According to DFT-r2SCAN, Ba4 Bi1 Sb1 (space group P4/mmm) (2/2 superlattice) has a crystallographic density D_x of 5.484 g/cm³, an average nearest-neighbor distance of 3.599 Å, a unit-cell parameter a of 5.277 Å, a c of 19.14 Å, an average distance between Bi and its 9 nearest neighbours of 3.746 Å and an average distance between Sb and its 9 nearest neighbours of 3.723 Å.
According to DFT-PBE, magnesium metasilicate (MgSiO3) (space group C2/m) (remark: doubtful) has a hole effective mass (harmonic mean over directions) of 6.018 m_e.
At the PET-OMat-S (machine-learned potential) level, MnCoRu2O6 (space group R3) (1 + 1 superlattice) (remark: not the ground state) shows a volume of 11 Å³/atom.
According to DFT-r2SCAN, Al1 In1 P1 Sb1 (space group P3m1) (remark: doubtful: it includes the strain energy of another functional's geometry) has an E_form of -0.3 eV per atom.
At the PET-OMAD-S (machine-learned potential) level, AlGaAsSb (space group Pm) (1 + 1 superlattice) shows an E_form of -0.2 eV per atom.
At the r2SCAN+D3(BJ) level, a nanosheet of S1 Se1 Sn1 (2L, parallel, top-layer Se over bottom-layer S) (remark: doubtful) shows an ionization energy of 6.6 eV.
According to PET-MAD-S 1.6+D3(BJ) (machine-learned potential), a nanosheet of Mo1 Se1 Te1 has an E_form of -0.4 eV per atom.
According to DFT-HSE06, a nanosheet of Bi1 Sb1 Se2 Te1 (2L, parallel, top-layer Se over bottom-layer Bi) (remark: doubtful: the result may have an error that comes from the set-up or the analysis) has an ionization energy of 5.9 eV.
According to DFT-r2SCAN, alpha-caesium tin bromide has a hole effective mass (harmonic mean over directions) of 0.074 m_e.
At the MACE-MPA-0 (machine-learned potential) level, Ag1 Li1 O6 Ta2 (space group R32) (1/1 superlattice) shows a bulk modulus B_0 of 158 GPa.
At the SevenNet-l3i5 (machine-learned potential) level, Bi1 Dy1 Pt1 (space group F-43m) shows a volume of 26 Å³/atom.
According to SevenNet-0 (machine-learned potential), Be8Cu2MgCd (space group P-4m2) (1 + 1 superlattice) has a bulk modulus B_0 of 120 GPa.
At the DFT-r2SCAN level, N2 Ta1 W1 (space group P-6m2) shows an E_form of -0.7 eV per atom.
At the DFT-PBEsol level, Nb1 O6 Sr2 Ti1 (space group P4/mmm) shows an E_form of -3.1 eV per atom.
According to PET-MAD-S 1.6 (machine-learned potential), Cd1 Mg1 Te2 (space group P-4m2) has an E_form of -0.8 eV per atom.
According to DFT (LDA), a nanosheet of vanadium(IV) sulfide (VS2) has a largest local magnetic moment (spin contribution) of 0.001 Bohr magnetons.
At the WC level, Al2 Ga1 Ge1 Ni4 (space group P4/mmm) (2/2 superlattice) shows an average DOS within approximately ±0.4 eV of the Fermi level of 0.394 states/eV per atom.
According to DFT-r2SCAN, Co1 Rh1 (space group P4/mmm) (1/1 superlattice) has an average DOS within approximately ±0.4 eV of the Fermi level of 0.915 states/eV per atom, an electron spin polarization in an energy window around E_F of -46.42 % and a largest local magnetic moment (spin contribution) of 2.177 Bohr magnetons.
At the PBE+D3(BJ) level, tetrachlorotitanium (TiCl4) (space group P2/c) shows an E_form of -1.7 eV per atom.
At the PBE+D3(BJ) level, a nanosheet of Br2 Ti1 Zr1 (2L, θ = 180°, Br atop Ti) shows an average DOS within approximately ±0.2 eV of the Fermi level of 0.601 states/eV per atom and a bilayer binding energy of 0.368 J/m^2.
At the PBE+D3(BJ) level, a sheet of Bi2Te3 (two layers, parallel, Te over Bi) shows a theoretical direct gap E_g,dir of 0.721 eV.
At the PBE+D3(BJ) level, Hf1 S4 Se4 Sn3 (space group Cm) (2/2 superlattice) shows a crystallographic density D_x of 5.641 g/cm³, an average nearest-neighbor distance of 2.608 Å, a unit-cell parameter a of 24.59 Å, a b lattice parameter of 3.721 Å, a c of 6.516 Å and a cell angle beta (conventional cell) of 104.9 degrees.
At the DFT-PBE level, Cu1 Fe1 Pt2 (space group P4/mmm) (remark: not the ground state) shows an average DOS within approximately ±0.4 eV of the Fermi level of 0.743 states/eV per atom, an electron spin polarization in an energy window around E_F of -52.05 % and a largest local magnetic moment (spin contribution) of 3.200 Bohr magnetons.
At the MACE-MPA-0 (machine-learned potential) level, Ag1 Au1 In1 Sn1 (space group Pmm2) (1/1 superlattice) (remark: doubtful: it relaxed to a cell whose proportions differ from the given one's by over 8%) shows a bulk modulus B_0 of 45 GPa.
According to DFT-r2SCAN, Al1 Ga3 P2 Sb2 (space group Cm) has an E_form of -0.3 eV per atom.
According to PBE+D3(BJ), a nanosheet of platinum(IV) selenide (PtSe2) (bilayer, one layer rotated by 180°, Se directly above Se) has an electron affinity of 4.5 eV.
At the vdW-DF-cx level, Hf1 N2 Ti2 Zr1 (space group Pm) (1/1 superlattice) shows a volume of 14 Å³/atom.
At the PET-MAD-S 1.6 (machine-learned potential) level, Ag2 Bi1 Li4 Sb1 (space group P4/nmm) (2/2 superlattice) (remark: doubtful: the cells may differ in a second way, such as a distortion that only some of them made, so their differences needn't come from the stated change) shows a volume of 18 Å³/atom.
According to DFT-PBE, Br1 F2 La2 Sb1 (space group P4mm) has an E_form of -2.6 eV per atom.
At the PBE+D3(BJ) level, Zn2SeTe (space group P-4m2) shows a hole effective mass (harmonic mean over directions) of 0.186 m_e.
According to DFT-PBE, a nanosheet of Cd1 Sc2 Se4 has an electron affinity of 4.1 eV.
According to DFT-PBE, Ge1 Ni1 Pd1 Si1 (space group P2_1) (2/2 superlattice) has an average DOS within approximately ±0.4 eV of the Fermi level of 0.331 states/eV per atom.